Simulation summary

formula & space group & method & bulk modulus B [GPa] \\
\hline
SrAl2PbO6 & P4/mmm & MACE-MPA-0 (machine-learned potential) & 129 \\
TiHf2NbSi4 & No. 47 & MACE-MPA-0 (machine-learned potential) & 136 \\